DFT results

According to HSE06, indium incorporated on the cadmium sublattice (In_Cd) in ordered Cd0.2Zn0.8Te (space group Cm) (1 in 5) has a theoretical energy gap between occupied and unoccupied states of 0.000 eV.